| crystal | space group | case | method | mean outward displacement of first-shell atoms from the defect site [Å] | max. displacement of host atoms [Å] |
|---|---|---|---|---|---|
| Rh2LaP2 | I4/mmm | neutral vacant Rh site (5-fold site), supercell size: 30 atoms | r²SCAN | 0.055 | 0.103 |
| AgK2Fr3Sb2 | R-3m | neutral vacant K site, supercell size: 32 atoms | r²SCAN | -0.207 | 0.674 |
| AlGa3InN5 | Imm2 | neutral vacant In site, supercell size: 50 atoms | r²SCAN | 0.089 | 0.151 |
| MgAg14Al | Amm2 | neutral Ag vacancy (site 2 of 7), 32-atom cell | PBEsol | -0.032 | 0.051 |
| Fe5Gd | P6/mmm | neutral vacant Fe site (6-fold site), supercell size: 36 atoms | PBEsol | -0.051 | 0.176 |
| WNbCN | Cm | neutral vacant N site (next to 1 Nb and 5 W), supercell size: 24 atoms | r²SCAN | 0.014 | 0.044 |
| Cu2NaK3As2 | Pm | neutral vacant As site (9-fold site), supercell size: 32 atoms | r²SCAN | -0.064 | 0.440 |
| Rh3Ir5 | Cmmm | neutral vacant Ir site (site 3 of 3), supercell size: 32 atoms | r²SCAN | -0.025 | 0.050 |
| VWCr2 | Fm-3m | neutral V vacancy, 32-atom cell | r²SCAN | -0.007 | 0.021 |
| Zn5Mg3O8 | R3m | neutral vacant Zn site (site 4 of 5), supercell size: 48 atoms | r²SCAN | 0.222 | 0.240 |
| Zn3Hg4CdTe8 | Cmm2 | neutral vacant Zn site (site 1 of 2), supercell size: 32 atoms | r²SCAN | -0.137 | 0.163 |
| ZrHfGe2 | R-3m | neutral vacant Zr site, supercell size: 28 atoms | r²SCAN | -0.092 | 0.094 |
| TlMo2O2Cl7 | P-1 | neutral O vacancy (site 1 of 2), 24-atom cell | PBEsol | 0.574 | 0.574 |
| Bi2Ni3Se2 | I213 | neutral Ni-on-Se antisite, supercell size: 28 atoms | r²SCAN | -0.218 | 0.350 |
| LuCa4B3O10 | Cm | neutral vacant O site (site 4 of 6), supercell size: 36 atoms | HSE06 | -0.181 | 0.222 |
| InB4PSb4 | I-4 | neutral vacant Sb site, supercell size: 30 atoms | r²SCAN | 0.008 | 2.448 |
| Ag4GeSb3Te8 | R-3m | neutral vacant Ag site (site 2 of 2), supercell size: 32 atoms | r²SCAN | 0.018 | 0.199 |
| CoRuSc6 | I4/mmm | neutral vacant Co site, supercell size: 32 atoms | PBEsol | -0.006 | 0.072 |
| Zn7Ta | Fm-3m | neutral Ta-on-Zn antisite (next to 12 Zn), supercell size: 32 atoms | r²SCAN | 0.025 | 0.025 |
| Si2GeSn | Pmm2 | neutral Ge vacancy (next to 4 Si), 32-atom cell | PBEsol | -0.417 | 1.032 |
| Ta2Hf3Ge3 | P63/mcm | neutral vacant Ta site, supercell size: 32 atoms | r²SCAN | -0.046 | 0.070 |
| TaNbC2 | R3m | neutral C vacancy (site 2 of 2), 28-atom cell | r²SCAN | 0.024 | 0.056 |
| In3PAs2 | P3m1 | neutral vacant In site (site 6 of 6), supercell size: 48 atoms | r²SCAN | -0.266 | 0.299 |
| Ni4PtIr3Si8 | Pm | neutral vacant Ir site (next to 4 Ir and 6 Si), supercell size: 32 atoms | r²SCAN | -0.080 | 0.168 |